Compound  System  Method  Remark  Closest Sn–Te contact around 5-coordinate Sn [Å]  Longest Sn–Te bond length (5-fold coordinated Sn) [Å]
an SnS-type monolayer of SnTe  at -2% biaxial strain, relaxed from a polar start  r²SCAN+rVV10  not checked against measurements  2.90  3.24